Calculated properties

compound, system, functional, remark, intrinsic-atomic-orbital (IAO) charge of Si (ground state) [e]
orthorhombic Hf0.5Zr0.5O2(100) film on an amorphous SiO2 substrate, Si atom (bonded to 4 O at 1.58 to 1.70 Å; 4.7 Å from the defect's centre; 1.0 Å into the amorphous SiO2 from the interface) at an O vacancy with added 2 H (charge +4; 0.4 Å into the amorphous SiO2 from the interface) in a stack, DFT-HSE06, one small model of the interface; the alloy is an ordered stand-in; the passivant doesn't stay bonded at the defect, 1.77
bilayer of a-Al2O3 on top of a-SiO2, Si atom (bonded to 4 O at 1.60 to 1.64 Å; 3.1 Å from the defect's centre; 4.9 Å into the amorphous SiO2 from the interface) at an O vacancy (charge +2; 3.1 Å into the amorphous SiO2 from the interface) in a stack, DFT-HSE06, one small model of the interface; atoms move off their sites, 1.86